| Formula | Space group | Case | Theory | Spread of the adsorption energy of CO over BEEF-vdW's ensemble [eV] |
|---|---|---|---|---|
| Zr<sub>2</sub>TaC<sub>2</sub> | P3m1 | (0001) slab, slab: large | the study of adsorption in BEEF-vdW (on RPBE's structures) | 0.26 |
| HfZr4N | C2/c | (20-1) surface, slab: large | the study of adsorption in BEEF-vdW (on RPBE's structures) | 0.32 |